HSE run on cubic BP, Cu on B's site, charge -2 (remark: from a small supercell, whose images affect the defect strongly) finished: diagonal element of the isotropic on-site force-constant matrix of Cu = 15.9 eV/Å²